Task: estimate the r2SCAN+SOC result for In2ZnTe2S2 (space group P1, #1).
Answer: undoped electrical conductivity over relaxation time at 900 K 0.0012 ×10¹⁸ per Ω m s

Q: What does r2SCAN+SOC give for NaCl-type erbium antimonide (remark: The undoped crystal's own electrons and holes change the coefficient by 10 μV/K or more up to 10²¹ per cm³ at 300 K, up to 10²¹ at 600 K and up to 10²¹ at 900 K, and the second set's often at heavier doping and lower temperature too. Those values, of which some even have their sign reversed, hang on the overlap, and on giving electrons and holes the same relaxation time. r2SCAN can close a real gap. In the DFT code and without spin-orbit coupling, HSE06 gives these bands no gap)?
A: The undoped electrical conductivity over relaxation time at 300 K is 120 ×10¹⁸ per Ω m s, the undoped electrical conductivity over relaxation time at 600 K is 120 ×10¹⁸ per Ω m s and the undoped electrical conductivity over relaxation time at 900 K is 120 ×10¹⁸ per Ω m s.

Task: estimate the r2SCAN+SOC result for Cu2O (copper(I) oxide) (space group Imma, #74) (remark: The undoped crystal's own electrons and holes change the coefficient by 10 μV/K or more up to 10²⁰ per cm³ at 300 K, up to 10²¹ at 600 K and up to 10²¹ at 900 K, and the second set's often at heavier doping and lower temperature too. Those values, of which some even have their sign reversed, hang on the overlap, and on giving electrons and holes the same relaxation time. r2SCAN can close a real gap. HSE06 gives these bands a gap of 0.80 eV).
Answer: undoped conductivity σ along lattice vector a divided by scattering time τ at 300 K 3.4 ×10¹⁸ per Ω m s, undoped conductivity σ along lattice vector a divided by scattering time τ at 600 K 7.7 ×10¹⁸ per Ω m s, undoped conductivity σ along lattice vector a divided by scattering time τ at 900 K 13 ×10¹⁸ per Ω m s, conductivity-to-relaxation-time ratio (undoped, b direction, 300 K) 2.6 ×10¹⁸ per Ω m s, conductivity-to-relaxation-time ratio (undoped, b direction, 600 K) 6.0 ×10¹⁸ per Ω m s and conductivity-to-relaxation-time ratio (undoped, b direction, 900 K) 10 ×10¹⁸ per Ω m s

Task: estimate the r2SCAN+SOC result for Cu2ZnSiSeS3 (space group Cm).
Answer: undoped electrical conductivity over relaxation time at 900 K 0.0011 ×10¹⁸ per Ω m s

Task: estimate the HSE06+SOC result for BeHg4Se5 (space group I-4, #82).
Answer: undoped conductivity σ along lattice vector a divided by scattering time τ at 300 K 6.6e-05 ×10¹⁸ per Ω m s, undoped conductivity σ along lattice vector a divided by scattering time τ at 600 K 0.026 ×10¹⁸ per Ω m s, undoped conductivity σ along lattice vector a divided by scattering time τ at 900 K 0.23 ×10¹⁸ per Ω m s, undoped electrical conductivity over relaxation time along the c axis at 300 K 6.6e-05 ×10¹⁸ per Ω m s, undoped electrical conductivity over relaxation time along the c axis at 600 K 0.025 ×10¹⁸ per Ω m s and undoped electrical conductivity over relaxation time along the c axis at 900 K 0.23 ×10¹⁸ per Ω m s

Q: What does r2SCAN+SOC give for Ti2TeSe6 (space group C2/m, #12) (remark: The undoped crystal's own electrons and holes change the coefficient by 10 μV/K or more up to 10¹⁹ per cm³ at 300 K, up to 10²⁰ at 600 K and up to 10²⁰ at 900 K, and the second set's often at heavier doping and lower temperature too. Those values hang on the gap, and on giving electrons and holes the same relaxation time. r2SCAN usually makes a gap too narrow. HSE06 gives these bands a gap of 0.38 eV)?
A: The undoped electrical conductivity over relaxation time at 300 K is 0.76 ×10¹⁸ per Ω m s, the undoped electrical conductivity over relaxation time at 600 K is 3.1 ×10¹⁸ per Ω m s and the undoped electrical conductivity over relaxation time at 900 K is 6.5 ×10¹⁸ per Ω m s.

Q: What does r2SCAN+SOC give for Ti2Pr2O5S2 (space group I4/mmm, #139) (remark: The undoped crystal's own electrons and holes change the coefficient by 10 μV/K or more up to 10¹⁸ per cm³ at 900 K, and the second set's often at heavier doping and lower temperature too. Those values hang on the gap, and on giving electrons and holes the same relaxation time. r2SCAN usually makes a gap too narrow. In the DFT code and without spin-orbit coupling, HSE06 gives these bands a gap of 2.05 eV)?
A: The undoped electrical conductivity over relaxation time at 600 K is 0.00012 ×10¹⁸ per Ω m s and the undoped electrical conductivity over relaxation time at 900 K is 0.0078 ×10¹⁸ per Ω m s.

Task: estimate the r2SCAN+SOC result for ZnCaAsF (space group P4/nmm, #129).
Answer: undoped electrical conductivity over relaxation time at 900 K 0.0017 ×10¹⁸ per Ω m s

Q: What does r2SCAN+SOC give for CuAg2SbS4 (space group I-42m, #121) (remark: The undoped crystal's own electrons and holes change the coefficient by 10 μV/K or more up to 10¹⁹ per cm³ at 300 K, up to 10²⁰ at 600 K and up to 10²⁰ at 900 K, and the second set's often at heavier doping and lower temperature too. Those values, of which some even have their sign reversed, hang on the gap, and on giving electrons and holes the same relaxation time. r2SCAN usually makes a gap too narrow. HSE06 gives these bands a gap of 0.68 eV)?
A: The undoped electrical conductivity over relaxation time at 300 K is 0.47 ×10¹⁸ per Ω m s, the undoped electrical conductivity over relaxation time at 600 K is 1.6 ×10¹⁸ per Ω m s and the undoped electrical conductivity over relaxation time at 900 K is 3.9 ×10¹⁸ per Ω m s.

Q: What does HSE06+SOC give for keutschite (Cu2AgAsS4)?
A: The undoped conductivity σ along lattice vector a divided by scattering time τ at 600 K is 3e-05 ×10¹⁸ per Ω m s, the undoped conductivity σ along lattice vector a divided by scattering time τ at 900 K is 0.0037 ×10¹⁸ per Ω m s, the undoped electrical conductivity over relaxation time along the c axis at 600 K is 3e-05 ×10¹⁸ per Ω m s and the undoped electrical conductivity over relaxation time along the c axis at 900 K is 0.0031 ×10¹⁸ per Ω m s.

Task: estimate the r2SCAN+SOC result for VMgCuO4 (space group Cmcm, #63) (remark: The undoped crystal's own electrons and holes change the coefficient by 10 μV/K or more up to 10¹⁸ per cm³ at 900 K, and the second set's often at heavier doping and lower temperature too. Those values hang on the gap, and on giving electrons and holes the same relaxation time. r2SCAN usually makes a gap too narrow. HSE06 gives these bands a gap of 2.62 eV).
Answer: undoped conductivity σ along lattice vector a divided by scattering time τ at 600 K 2.2e-05 ×10¹⁸ per Ω m s, undoped conductivity σ along lattice vector a divided by scattering time τ at 900 K 0.0025 ×10¹⁸ per Ω m s, conductivity-to-relaxation-time ratio (undoped, b direction, 600 K) 3.4e-05 ×10¹⁸ per Ω m s, conductivity-to-relaxation-time ratio (undoped, b direction, 900 K) 0.0040 ×10¹⁸ per Ω m s, undoped electrical conductivity over relaxation time along the c axis at 600 K 7.7e-05 ×10¹⁸ per Ω m s and undoped electrical conductivity over relaxation time along the c axis at 900 K 0.0090 ×10¹⁸ per Ω m s

Q: What does r2SCAN+SOC give for ScCuCaTe3 (space group P21/m, #11) (remark: The undoped crystal's own electrons and holes change the coefficient by 10 μV/K or more up to 10¹⁸ per cm³ at 300 K, up to 10¹⁹ at 600 K and up to 10²⁰ at 900 K, and the second set's often at heavier doping and lower temperature too. Those values, of which some even have their sign reversed, hang on the gap, and on giving electrons and holes the same relaxation time. r2SCAN usually makes a gap too narrow. HSE06 gives these bands a gap of 0.70 eV)?
A: The relaxation-time-normalized electrical conductivity of the undoped crystal along its most conductive axis at 300 K is 0.020 ×10¹⁸ per Ω m s, the relaxation-time-normalized electrical conductivity of the undoped crystal along its most conductive axis at 600 K is 0.67 ×10¹⁸ per Ω m s, the relaxation-time-normalized electrical conductivity of the undoped crystal along its most conductive axis at 900 K is 2.7 ×10¹⁸ per Ω m s, the σ/τ (no doping, second principal direction, T = 300 K) is 0.0098 ×10¹⁸ per Ω m s, the σ/τ (no doping, second principal direction, T = 600 K) is 0.34 ×10¹⁸ per Ω m s and the σ/τ (no doping, second principal direction, T = 900 K) is 1.3 ×10¹⁸ per Ω m s.